Computed values

1. ordered CoGe0.625Si0.375 [R3, rhombohedral], zinc-for-cobalt substitution (Zn_Co) (site 4 of 4), 1-in-16 replacement: HSE06 density of states within about 0.4 eV of the Fermi level 0.243 states/eV per atom